First-principles data

[rVV10] ZnInTi₂ [P4/mmm]: ΔEf = -0.1 eV/atom
[GGA-PBEsol] AlAu [P4/nmm]: incompressibility = 116 GPa